Calculated properties

According to HSEsol, SiGe (space group P-3m1) (remark: doubtful: it includes the strain energy of another functional's geometry) has an energy relative to the zinc blende structure of 12.61 meV/atom. According to GFN1-xTB (tight binding), indium phosphide (InP) (space group P-6m2) has an energy relative to the zinc blende structure of 170.6 meV/atom. According to HSE06 hybrid DFT, BP (space group P-6m2) (remark: doubtful: it includes the strain energy of another functional's geometry) has an energy relative to the zinc blende structure of 1490 meV/atom. According to r2SCAN meta-GGA, rock-salt MgSe (space group Fm-3m) has an energy relative to the zinc blende structure of 9.28 meV/atom. At the PET-MAD-S 1.6 (machine-learned potential) level, wurtzite AlSb (space group P6_3mc) shows an energy relative to the zinc blende structure of 8.74 meV/atom. At the MACE-MPA-0 (machine-learned potential) level, beryllium oxide (BeO) (space group P4_2/mnm) shows an energy relative to the zinc blende structure of 6.81 meV/atom. At the GFN1-xTB (tight binding) level, NiAs-type AlAs (space group P63/mmc) (remark: doubtful: it relaxed to a cell whose proportions differ from the given one's by over 8%) shows an energy relative to the zinc blende structure of -42.12 meV/atom. At the DFT-LDA level, wurtzite HgS shows an energy relative to the zinc blende structure of 2.41 meV/atom. At the PET-MAD-S 1.6 (machine-learned potential) level, zinc selenide (ZnSe) (space group P4_2/mnm) shows an energy relative to the zinc blende structure of 59.72 meV/atom. At the r²SCAN0 level, B8 MgTe (remark: doubtful: it includes the strain energy of another functional's geometry) shows an energy relative to the zinc blende structure of 60.73 meV/atom. At the r²SCANh level, SC16 GaAs (remark: doubtful: it includes the strain energy of another functional's geometry) shows an energy relative to the zinc blende structure of 175.3 meV/atom. At the PET-OMAD-S (machine-learned potential) level, CdO (space group Fm-3m) shows an energy relative to the zinc blende structure of -72.49 meV/atom.